First-principles data

[MoO₃(C₂H₄NO₂)(OH)]²⁻(aq), distorted trigonal bipyramidal, singlet, ligand bound by 1 amine N; ligand, in any protonation state: glycinate by B3LYP-D4/C-PCM with no outer waters => length of the bond between Mo and the amine N of the ligand 2.578 angstrom, Mo–O(oxido) bond length 1.749 angstrom, d(Mo–OH) 1.926 angstrom